Calculated properties

At the PBEsol level, zinc zirconium oxide (Zn<sub>2</sub>ZrO<sub>4</sub>) (space group Pbam) shows a static dielectric constant κ of 26.9.

At the r²SCAN-L level, the Zr-Ga-Al compound ZrGaAl<sub>2</sub> (space group I4/mmm) shows a formation energy of -0.50 eV/atom.

At the PBEsol level, magnesium titanium boride (MgTi<sub>2</sub>B<sub>6</sub>) (space group P6/mmm) shows a frequency of the lowest Γ-point optical mode (negative values denote imaginary frequencies) of 298.9 cm-1, a ρ<sub>ph</sub>(300 K) in the ab plane of 8.776 μΩ·cm, a c-axis ρ<sub>e</sub>-ph at room temperature of 12.88 μΩ·cm, an electron-phonon coupling constant λ of 0.238 and a conduction-electron mean free path at room temperature of 16.59 nm.

According to PBEsol, Ca6ZrSe8 (space group Fm-3m) has an electron effective mass of 0.57 m_e.

At the PBEsol level, magnesium zinc selenide (MgZn<sub>2</sub>Se<sub>3</sub>) (space group P6<sub>3</sub>mc) shows a calculated minimum direct band gap of 1.492 eV.

At the r2SCAN level, AlInPSb (space group R3m) shows a mean density of states in a window of roughly ±0.2 eV centred on E<sub>F</sub> of 0.023 states/eV per atom.

According to TM, Al<sub>4</sub>BNP<sub>4</sub> (space group R3m) (remark: doubtful: it includes the strain energy of another functional's geometry) has a formation energy of -0.38 eV/atom.

According to PBEsol, lithium nickel oxide (space group P2<sub>1</sub>/c) (remark: doubtful: two programs disagree under PBEsol) has a spin polarization around the Fermi energy of 66.58 %.

At the HSE06 level, B<sub>2</sub>PSb (space group P-4m2) (remark: without LO-TO splitting) shows a top zone-centre optical mode of 733 cm-1.

According to HSE06, LuYTa2O8 (space group P2) (remark: without LO-TO splitting) has a top zone-centre optical mode of 830 cm-1.

At the optB86b-vdW level, the Lu-Hf-Pd compound LuHfPd<sub>2</sub> (space group Pm) shows a mean density of states in a window of roughly ±0.4 eV centred on E<sub>F</sub> of 0.618 states/eV per atom.

At the LDA level, Be<sub>4</sub>Ra<sub>2</sub>AsP<sub>3</sub> (space group Amm2) shows an average volume per atom of 18.1 A^3/atom.